Simulation summary

Within r2SCAN+rVV10, a short-circuited W(110)/Hf$_{0.5}$Zr$_{0.5}$O$_{2}$(001)/W(110) capacitor with a polar Pca2_1 film (8 cation planes thick, ordered alloy, bcc W strained to fit the film, abrupt single-domain model, polarization counted from cubic fluorite, with Pt in place of the metal of the electrode's first plane at its top interface, polarized away from the top interface, planes counted from the interface that the polarization points away from) (remark: not checked against measurements; an electrode reconstructed) is found to have an average Bader charge of the cations in cation plane 7 of 2.66 e and an average Bader charge of the cations in cation plane 8 of 2.30 e.